DFT results

Q: What does r²SCAN+rVV10 with HSE06 band edges give for a LaSe(100)/BaO2(110) stack, fit 2 (remark: this method failed a lab check: a barrier's change between two metals on one substrate)?
A: The Schottky barrier Φn is 0.180 eV and the Schottky barrier Φp is 3.68 eV.

Task: estimate the r²SCAN+rVV10 with HSE06 band edges result for a Ni3Se2(10-11)/BaNiO3(11-20) stack (remark: this method failed a lab check: a barrier's change between two metals on one substrate).
Answer: Schottky barrier Φn 0.430 eV and Schottky barrier Φp 2.77 eV

Task: estimate the r²SCAN+rVV10 with HSE06 band edges result for the ThCu2P2(0001)/Bi2Se3(0001) heterojunction.
Answer: barrier height for holes going from ThCu2P2 to Bi2Se3 1.04 eV and barrier height for electrons going from Bi2Se3 to ThCu2P2 1.16 eV

Task: estimate the r²SCAN+rVV10 result for Na2S(110) on top of InSb(110).
Answer: work of separation 0.809 J m⁻², minimum atom–atom distance between film and substrate 2.67 Å and interface dipole -1.57 eV

Q: What does r²SCAN+rVV10 give for YSF(10-10) on top of AlGaAs2(100) [zincblende (110)]?
A: The work of separation is 0.893 J m⁻², the minimum atom–atom distance between film and substrate is 2.27 Å and the interface dipole is -0.135 eV.

Q: What does r²SCAN+rVV10 give for Au(111) on top of PbI2(0001) [4H polytype]?
A: The minimum atom–atom distance between film and substrate is 3.13 Å and the interface dipole is 0.849 eV.

Q: What does r²SCAN+rVV10 with HSE06 band edges give for the ScVO4(100)/Te(10-10) heterojunction?
A: The barrier height for holes going from ScVO4 to Te is -3.68 eV and the barrier height for electrons going from Te to ScVO4 is 0.0515 eV.

Q: What does r²SCAN+rVV10 give for CoAl(110) on top of Ti5Se4(100)?
A: The work of separation is 1.42 J m⁻², the minimum atom–atom distance between film and substrate is 2.23 Å and the contact potential difference Φ(CoAl) − Φ(Ti5Se4) is 1.51 eV.

Task: estimate the r2SCAN result for trigonal Y2Ga7 (P-3m1).
Answer: mass per unit volume 6.51 g/cm3, decomposition energy (negative if stable) 32 meV/atom, energy of cohesion 3.62 eV/atom and D(EF) 0.29 per eV per atom

Q: What does r²SCAN+rVV10 with HSE06 band edges give for the FeF2(110)/MnF2(110) heterojunction?
A: The barrier height for holes going from FeF2 to MnF2 is 1.38 eV and the barrier height for electrons going from MnF2 to FeF2 is 0.272 eV.

Task: estimate the r²SCAN+rVV10 result for BaS(100) on top of SiO2(001) (P4_12_12).
Answer: minimum atom–atom distance between film and substrate 2.09 Å

Task: estimate the r²SCAN+rVV10 with HSE06 band edges result for the MgSe(100)/BaSnO3(100) heterojunction.
Answer: barrier height for holes going from MgSe to BaSnO3 2.38 eV and barrier height for electrons going from BaSnO3 to MgSe 2.33 eV

Q: What does r²SCAN+rVV10 with HSE06 band edges give for an Al(110)/LaCuOS(102) stack, fit 3 (remark: this method failed a lab check: a barrier's change between two metals on one substrate)?
A: The Schottky barrier Φn is 1.44 eV and the Schottky barrier Φp is 1.41 eV.

Q: What does r²SCAN+rVV10 give for Cu2ZnGeTe4(001) on top of BaSnO3(100)?
A: The work of separation is 1.38 J m⁻², the minimum atom–atom distance between film and substrate is 1.98 Å and the interface dipole is 0.575 eV.

Task: estimate the r²SCAN+rVV10 with HSE06 band edges result for the AgBr(110)/Te3SeO8(001) heterojunction.
Answer: barrier height for holes going from AgBr to Te3SeO8 1.45 eV and barrier height for electrons going from Te3SeO8 to AgBr -0.522 eV

Task: estimate the r²SCAN+rVV10 result for WTe2(001) on top of AlN(11-20), fit 3 (remark: this method failed a lab check: work of separation).
Answer: work of separation 0.346 J m⁻²